First-principles data

Crystal	Space group	System	Theory	Remark	Relaxation energy (charge -1, from the geometry of charge -2) [eV]
monoclinic HfO2	P21/c	Ir on Hf's site, net spin 0 μB at charge -1 and 1 μB at charge -2	r²SCAN	a lower electronic state was found; one charge is never the lowest (negative U); such values missed their lab check	3.12